DFT results

r²SCAN predicts that Au3Ag4Pd2 (space group #12) has a field gradient Vzz (Pd) of 1.60 ×10²¹ V/m², a field gradient's asymmetry (Pd) of 0.14, a quadrupole coupling size (Pd) of 25.6 MHz and a highest NQR line (Pd) of 7.65 MHz. r²SCAN gives TiScMgS4 (space group #74) a theoretical whole band gap of the insulating spin of 1.77 eV. r²SCAN gives YGa6 (space group P4/nbm) a mean Bader charge (Y) of 1.59 e and a mean Bader charge (Ga) of -0.27 e. r2SCAN+rVV10 gives HgLaRbS3 (space group #63) a quadrupole coupling size (La) of 23.7 MHz and a highest NQR line (La) of 4.71 MHz.